{"formula": "cubic WO₃", "sg": "Pm-3m, #221", "case": "ε = +1.6% along [001], all other strain components zero", "xc": "WC", "lowest optical phonon at the zone centre (negative if imaginary) [cm⁻¹]": -328.7}
{"formula": "BaSrTiPbO6", "sg": "F-43m", "xc": "MACE-MPA-0 (machine-learned potential)", "lowest optical phonon at the zone centre (negative if imaginary) [cm⁻¹]": -127.0}
{"formula": "tetragonal Sr₃Zr₂SnO₉", "sg": "P4/mmm, #123", "xc": "SevenNet-l3i5 (machine-learned potential)", "lowest optical phonon at the zone centre (negative if imaginary) [cm⁻¹]": -60.11}
{"formula": "B20 RuSi", "xc": "SevenNet-0 (machine-learned potential)", "lowest optical phonon at the zone centre (negative if imaginary) [cm⁻¹]": 100.9}
{"formula": "BN", "case": "sheet", "xc": "DFT (LDA)", "lowest optical phonon at the zone centre (negative if imaginary) [cm⁻¹]": 819.4}
{"formula": "Ge3Si", "sg": "P-4m2", "xc": "SevenNet-0 (machine-learned potential)", "lowest optical phonon at the zone centre (negative if imaginary) [cm⁻¹]": 55.64}
{"formula": "L12 Ni₃Si", "case": "lattice fixed to that of Ni₃Ge", "xc": "SevenNet-0 (machine-learned potential)", "lowest optical phonon at the zone centre (negative if imaginary) [cm⁻¹]": 109.7}
{"formula": "MnB2", "sg": "P6/mmm", "xc": "DFT-PBE", "remark": "not the ground state", "lowest optical phonon at the zone centre (negative if imaginary) [cm⁻¹]": 378.8}
{"formula": "monoclinic ordered Ge₀.₁Si₀.₉", "sg": "Cm, #8", "xc": "PET-OMat-S (machine-learned potential)", "lowest optical phonon at the zone centre (negative if imaginary) [cm⁻¹]": 106.4}
{"formula": "WC-type NbN", "case": "ε = +1% along [0001], all other strain components zero", "xc": "DFT-PBE", "lowest optical phonon at the zone centre (negative if imaginary) [cm⁻¹]": 500.0}
{"formula": "Ca4AlBi", "sg": "P4mm", "xc": "DFT-PBE", "lowest optical phonon at the zone centre (negative if imaginary) [cm⁻¹]": 67.54}
{"formula": "cubic K₃Sb", "xc": "DFT (LDA)", "lowest optical phonon at the zone centre (negative if imaginary) [cm⁻¹]": 65.44}
{"formula": "cubic MnCoAlSi", "sg": "F-43m, #216", "xc": "vdW-DF-C09", "lowest optical phonon at the zone centre (negative if imaginary) [cm⁻¹]": 248.2}
{"formula": "HfZrN2", "sg": "Pmmn", "xc": "PET-OMat-S (machine-learned potential)", "lowest optical phonon at the zone centre (negative if imaginary) [cm⁻¹]": 129.0}
{"formula": "rhombohedral LuScPCl", "sg": "R3m, #160", "xc": "SevenNet-0 (machine-learned potential)", "lowest optical phonon at the zone centre (negative if imaginary) [cm⁻¹]": 103.3}
{"formula": "rhombohedral In₄TeSe₂S", "sg": "R3m, #160", "xc": "PET-MAD-S 1.6+D3(BJ) (machine-learned potential)", "lowest optical phonon at the zone centre (negative if imaginary) [cm⁻¹]": 18.84}
{"formula": "tetragonal Zr₂CN", "sg": "P4/mmm, #123", "xc": "DFT-PBEsol", "lowest optical phonon at the zone centre (negative if imaginary) [cm⁻¹]": 215.4}
{"formula": "rhombohedral CuInS₂", "sg": "R-3m, #166", "xc": "SevenNet-l3i5 (machine-learned potential)", "lowest optical phonon at the zone centre (negative if imaginary) [cm⁻¹]": 39.24}
{"formula": "rhombohedral Ca₄HfO₆", "sg": "R-3c, #167", "xc": "SevenNet-0 (machine-learned potential)", "lowest optical phonon at the zone centre (negative if imaginary) [cm⁻¹]": 85.68}
{"formula": "ScAlP2", "sg": "P3m1", "xc": "DFT (LDA)", "lowest optical phonon at the zone centre (negative if imaginary) [cm⁻¹]": 69.27}
{"formula": "YAu2Cd", "sg": "Fm-3m", "case": "on the lattice of YAu2In", "xc": "DFT-PBEsol", "lowest optical phonon at the zone centre (negative if imaginary) [cm⁻¹]": 64.85}
{"formula": "cubic Cs₂FeCdSi₆N₆", "sg": "Fm-3m, #225", "xc": "MACE-MPA-0 (machine-learned potential)", "lowest optical phonon at the zone centre (negative if imaginary) [cm⁻¹]": -114.5}
{"formula": "orthorhombic AuAg₉In₂", "sg": "Cmmm, #65", "xc": "PET-MAD-S 1.6 (machine-learned potential)", "lowest optical phonon at the zone centre (negative if imaginary) [cm⁻¹]": 42.69}
{"formula": "As2Te3", "sg": "C2/m", "xc": "PET-OMat-S+D3(BJ) (machine-learned potential)", "lowest optical phonon at the zone centre (negative if imaginary) [cm⁻¹]": 47.94}